First-principles data

CGaMgSc₂ in P4/mmm, no. 123 by DFT-r2SCAN → real relative permittivity (n² − k²) at 633 nm 1.3, imaginary permittivity ε″ at 633 nm 13
Ca₂RhZn₃ in P6₃/mmc, no. 194 by DFT-r2SCAN → 3d-projected local density of states at the Fermi level per eV per calcium atom 0.54, 4d-projected local density of states at the Fermi level per eV per rhodium atom 0.59, 3d-projected local density of states at the Fermi level per eV per zinc atom 0.011
Ag₃Br₇Pd in Cm, no. 8 by r2SCAN+rVV10 → effective hole mass along a direction tilted 17° from the c axis 1.9 m_e, hole mass 17° off the bc-plane normal 2.1 m_e, hole eff. mass (b direction) 4.5 m_e
GaIn₂Ru₂ in P4/mbm, no. 127 by DFT-r2SCAN → ⟨ε2^inter⟩ (800–2500 nm) 17